{"formula": "amorphous multicomponent oxide with In, Ga and Zn cations in a mole ratio of 2:1:3", "case": "Zn atom (bonded to 4 O; 3.04 Å from the defect) at an O vacancy holding one H (charge +1; as H on metal; the missing O was bonded to 2 In and 1 Ga; nearest metals In at 2.1 Å, In at 2.3 Å, Ga at 2.7 Å, Zn at 3.0 Å and Ga at 3.2 Å)", "xc": "LAK on r2SCAN geometries", "remark": "such values missed their lab check; a learned potential made the glass; includes a lasting rearrangement of the glass", "⁶⁷Zn quadrupole coupling C_Q (eQV_zz/h) [MHz]": 24.5}
{"formula": "amorphous oxide of Ga and Zn in the atomic ratio 1:5", "case": "Zn atom (bonded to 4 O; 3.03 Å from the defect) at interstitial H (charge -1; as H on metal; nearest metals Zn at 1.5 Å, Zn at 2.0 Å, Zn at 2.7 Å, Zn at 2.8 Å and Zn at 3.0 Å)", "xc": "DFT (r2SCAN)", "remark": "such values missed their lab check; a learned potential made the glass; usually not the lowest form at this charge", "⁶⁷Zn quadrupole coupling C_Q (eQV_zz/h) [MHz]": 27.0, "quadrupolar asymmetry parameter η_Q": 0.24}
{"formula": "amorphous oxide of In and Zn in the atomic ratio 1:2", "case": "Zn atom (neighbours O at 1.95, 1.97 and 2.04 Å; H at 1.71 Å; nearest metal Zn at 2.89 Å; 1.71 Å from the defect) at an O vacancy holding one H (charge -1; as H on metal; the missing O was bonded to 2 In and 2 Zn; nearest metals Zn at 1.9 Å, In at 2.1 Å, In at 2.3 Å, Zn at 2.7 Å and Zn at 3.2 Å)", "xc": "HSE06 on r2SCAN geometries", "remark": "such values missed their lab check; a learned potential made the glass; it may ionize in a larger cell; metals trap two of the electrons, and in HSE06 such forms are almost never as stable as charge +1", "⁶⁷Zn quadrupole coupling C_Q (eQV_zz/h) [MHz]": 23.8, "quadrupolar asymmetry parameter η_Q": 0.63}
{"formula": "amorphous oxide of Ga and Zn in the atomic ratio 1:2", "case": "Zn atom (bonded to 4 O at 1.90 to 2.02 Å), defect-free, quenched sample 6", "xc": "LAK on r2SCAN geometries", "remark": "such values missed their lab check; a learned potential made the glass", "⁶⁷Zn quadrupole coupling C_Q (eQV_zz/h) [MHz]": 30.9}
{"formula": "amorphous In-Zn oxide (In:Zn = 1:5)", "case": "Zn atom (bonded to 4 O; 2.66 Å from the defect) at interstitial H (charge -1; as H on metal; nearest metals In at 1.8 Å, Zn at 2.7 Å, In at 2.8 Å, Zn at 2.9 Å and Zn at 2.9 Å)", "xc": "LAK on r2SCAN geometries", "remark": "such values missed their lab check; a learned potential made the glass; usually not the lowest form at this charge; includes a lasting rearrangement of the glass", "⁶⁷Zn quadrupole coupling C_Q (eQV_zz/h) [MHz]": -21.3}
{"formula": "amorphous oxide of Ga and Zn in the atomic ratio 1:1", "case": "Zn atom (bonded to 4 O at 1.94 to 2.02 Å) (the higher in coupling of 2 such), defect-free, quenched sample 5", "xc": "LAK on r2SCAN geometries", "remark": "such values missed their lab check; a learned potential made the glass", "⁶⁷Zn quadrupole coupling C_Q (eQV_zz/h) [MHz]": 24.3}
{"formula": "amorphous oxide of In and Zn in the atomic ratio 1:3", "case": "Zn atom (bonded to 4 O; 3.19 Å from the defect) at interstitial H (charge -1; as H on metal; nearest metals In at 1.8 Å, Zn at 2.5 Å, Zn at 2.6 Å, Zn at 2.7 Å and Zn at 3.2 Å)", "xc": "LAK on r2SCAN geometries", "remark": "such values missed their lab check; a learned potential made the glass; usually not the lowest form at this charge", "⁶⁷Zn quadrupole coupling C_Q (eQV_zz/h) [MHz]": -24.4}